Simulation summary

La2WN4 [Fddd]
functional: r²SCAN shifted to the HSE06 gap
computed blueshift of the absorption onset from the bandgap: 0.39 eV
threshold energy for direct absorption of 10 per micrometer: 3.53 eV
α_dir(589 nm): 0.00 per μm
photovoltaic efficiency limit of a 0.5 μm film from direct optical transitions: 6.7 %

orthorhombic LaZnInS₃ [Pnma, no. 62]
functional: r²SCAN shifted to the HSE06 gap
computed blueshift of the absorption onset from the bandgap: 0.40 eV
threshold energy for direct absorption of 10 per micrometer: 3.08 eV
α_dir(589 nm): 0.42 per μm
photovoltaic efficiency limit of a 0.5 μm film from direct optical transitions: 17.1 %

monoclinic K₂NaBP₂ [C2/m, no. 12]
functional: r²SCAN+rVV10 shifted to the HSE06 gap
computed blueshift of the absorption onset from the bandgap: 0.36 eV
threshold energy for direct absorption of 10 per micrometer: 3.07 eV
α_dir(589 nm): 0.00 per μm
photovoltaic efficiency limit of a 0.5 μm film from direct optical transitions: 6.1 %

orthorhombic PbCuScSe₂S [Cmcm, no. 63]
functional: r²SCAN shifted to the HSE06 gap
computed blueshift of the absorption onset from the bandgap: 0.24 eV
threshold energy for direct absorption of 10 per micrometer: 2.76 eV
α_dir(589 nm): 0.00 per μm
photovoltaic efficiency limit of a 0.5 μm film from direct optical transitions: 14.7 %

monoclinic PaOCl [C2/m, no. 12]
functional: r²SCAN+rVV10 shifted to the HSE06 gap
computed blueshift of the absorption onset from the bandgap: 0.05 eV
threshold energy for direct absorption of 10 per micrometer: 1.25 eV
α_dir(589 nm): 42 per μm
photovoltaic efficiency limit of a 0.5 μm film from direct optical transitions: 31.4 %

triclinic PbY₆O₁₂ [P1̄, no. 2]
functional: r²SCAN shifted to the HSE06 gap
computed blueshift of the absorption onset from the bandgap: 0.18 eV
threshold energy for direct absorption of 10 per micrometer: 2.15 eV
α_dir(589 nm): 6.0 per μm
photovoltaic efficiency limit of a 0.5 μm film from direct optical transitions: 22.6 %

Ca3ThZr2N6 [C2/m]
functional: r²SCAN shifted to the HSE06 gap
computed blueshift of the absorption onset from the bandgap: 0.14 eV
threshold energy for direct absorption of 10 per micrometer: 2.30 eV
α_dir(589 nm): 5.5 per μm
photovoltaic efficiency limit of a 0.5 μm film from direct optical transitions: 21.8 %

U3O7S [Pm]
functional: r²SCAN+U shifted to the HSE06 gap
computed blueshift of the absorption onset from the bandgap: 0.02 eV
threshold energy for direct absorption of 10 per micrometer: 2.27 eV
α_dir(589 nm): 0.00 per μm
photovoltaic efficiency limit of a 0.5 μm film from direct optical transitions: 16.9 %

monoclinic InAtBr₂ [C2/m, no. 12]
functional: r²SCAN+rVV10 shifted to the HSE06 gap
computed blueshift of the absorption onset from the bandgap: 0.39 eV
threshold energy for direct absorption of 10 per micrometer: 3.17 eV
α_dir(589 nm): 0.00 per μm
photovoltaic efficiency limit of a 0.5 μm film from direct optical transitions: 7.7 %

triclinic LaTaN₃ [P1, no. 1]
functional: r²SCAN shifted to the HSE06 gap
computed blueshift of the absorption onset from the bandgap: 0.18 eV
threshold energy for direct absorption of 10 per micrometer: 3.02 eV
α_dir(589 nm): 0.00 per μm
photovoltaic efficiency limit of a 0.5 μm film from direct optical transitions: 10.2 %

orthorhombic BaYCuTe₂S [Cmcm, no. 63]
functional: r²SCAN+rVV10 shifted to the HSE06 gap
computed blueshift of the absorption onset from the bandgap: 0.65 eV
threshold energy for direct absorption of 10 per micrometer: 2.94 eV
α_dir(589 nm): 1.5 per μm
photovoltaic efficiency limit of a 0.5 μm film from direct optical transitions: 14.1 %

monoclinic K₃La₂AcTe₆ [C2/m, no. 12]
functional: r²SCAN+rVV10 shifted to the HSE06 gap
computed blueshift of the absorption onset from the bandgap: 0.51 eV
threshold energy for direct absorption of 10 per micrometer: 2.92 eV
α_dir(589 nm): 0.00 per μm
photovoltaic efficiency limit of a 0.5 μm film from direct optical transitions: 5.7 %

orthorhombic Sr₂BiAlSe₅ [Cmc2₁, no. 36]
functional: r²SCAN shifted to the HSE06 gap + spin-orbit coupling
computed blueshift of the absorption onset from the bandgap: 0.22 eV
threshold energy for direct absorption of 10 per micrometer: 2.24 eV
α_dir(589 nm): 4.6 per μm
photovoltaic efficiency limit of a 0.5 μm film from direct optical transitions: 19.2 %

Ac2AlVO6 [C2/m]
functional: r²SCAN+U shifted to the HSE06 gap
computed blueshift of the absorption onset from the bandgap: 1.98 eV
threshold energy for direct absorption of 10 per micrometer: 5.24 eV
α_dir(589 nm): 0.00 per μm
photovoltaic efficiency limit of a 0.5 μm film from direct optical transitions: 0.3 %

wurtz-kesterite Ag₂CdSnS₄
functional: r²SCAN+rVV10 shifted to the HSE06 gap
computed blueshift of the absorption onset from the bandgap: 0.04 eV
threshold energy for direct absorption of 10 per micrometer: 2.80 eV
α_dir(589 nm): 5.9 per μm
photovoltaic efficiency limit of a 0.5 μm film from direct optical transitions: 29.1 %

triclinic Mg₂MnMoO₆ [P1, no. 1]
functional: r²SCAN+U shifted to the HSE06 gap
computed blueshift of the absorption onset from the bandgap: 0.09 eV
threshold energy for direct absorption of 10 per micrometer: 1.53 eV
α_dir(589 nm): 7.5 per μm
photovoltaic efficiency limit of a 0.5 μm film from direct optical transitions: 30.0 %